A Nb substitutional on Zr paired with a La substitutional on Zr in monoclinic ZrO2 (#14) (charge +1, spin 1/2, about C1 symmetry, nucleus: Nb with 7 O at 1.87 to 2.30 Å, part of the defect, 4.65 Å from the atom with the most spin) was studied in HSE (remark: transition-metal guests' couplings missed their lab check; a lower, rearranged state exists), where its smallest-magnitude principal value of the ⁹³Nb hyperfine tensor equals 0.09 MHz, its intermediate-magnitude ⁹³Nb A-tensor eigenvalue equals -0.45 MHz, its largest-magnitude principal value of the ⁹³Nb hyperfine tensor equals -0.60 MHz and its core-polarization contribution to the ⁹³Nb isotropic hyperfine coupling constant equals 0.01 MHz.